{"compound": "CuCoTiS4", "space_group": "Imma", "method": "r2SCAN", "CIE L*": 71, "a* value": -3, "yellowness (b*)": 5, "chroma (C*_ab)": 5}
{"compound": "Ag2Ga2Al3", "space_group": "P-1", "method": "r2SCAN", "CIE L*": 91, "a* value": 1, "yellowness (b*)": 0.00, "chroma (C*_ab)": 1}